DFT results

Substitutional Cd on the In site (next to 1 Al, 5 In and 8 Pd) in Pd4In3Al (P4/mmm) (1 in every 12 substituted) was studied in r2SCAN, where its near-Fermi-level density of states (DOS, window half-width ≈ 0.4 eV) equals 0.297 states/eV per atom. Ti6TlSnC2 (Fm-3m) was studied in HSEsol, where its near-Fermi-level density of states (DOS, window half-width ≈ 0.4 eV) equals 0.530 states/eV per atom, its shear modulus (VRH average) equals 76.34 GPa, its aggregate Young's modulus Y (VRH) equals 200.2 GPa, its max. Γ phonon freq. (computed cell) equals 662.3 1/cm, its Ti3SnC–Ti3TlC mixing energy (Pm-3m endmembers as reference) equals -10.73 meV atom⁻¹ and its Poisson's ratio from the Hill-averaged bulk and shear moduli equals 0.311. Within PBEsol, Co substituting for W (6-fold site) in W2As3 (C2/m) (1 in 12) is found to have a near-Fermi-level density of states (DOS, window half-width ≈ 0.4 eV) of 0.416 states/eV per atom. Within r2SCAN+SOC, substitutional Zr on the Hf site in Hf3Zn3N (Fd-3m) (1 in every 12 substituted) is found to have a near-Fermi-level density of states (DOS, window half-width ≈ 0.4 eV) of 0.557 states/eV per atom. Within r2SCAN+rVV10, a neutral Co-site vacancy (site 4 of 7) in Co13Ni3 (Amm2) (supercell size: 32 atoms) is found to have a near-Fermi-level density of states (DOS, window half-width ≈ 0.4 eV) of 0.799 states/eV per atom, a spin polarization around the Fermi energy of -67.25 %, a total spin magnetic moment of the cell of 49.48 μB and a maximum local spin moment of 1.960 μB. Neutral Ti on the Zr site in ZrTiSe4 (C2/m) (supercell size: 36 atoms) was studied in mBEEF, where its near-Fermi-level density of states (DOS, window half-width ≈ 0.4 eV) equals 0.160 states/eV per atom. Within r2SCAN, Hf2Ti2VN5 (R-3m) is found to have a near-Fermi-level density of states (DOS, window half-width ≈ 0.4 eV) of 0.483 states/eV per atom. Se substituting for S (site 1 of 6) in NbWMoS6 (P3m1) (1 in 24) was studied in mBEEF, where its near-Fermi-level density of states (DOS, window half-width ≈ 0.4 eV) equals 0.249 states/eV per atom.